DFT results

Formula	Space group	Functional	Result
TiAl3N4	Pm	GGA-PBE	mean atomic volume 11.1 Å^3/atom
Heusler TiCo2Mn	-	GGA-PBE	magnetization M 1.23 μB/atom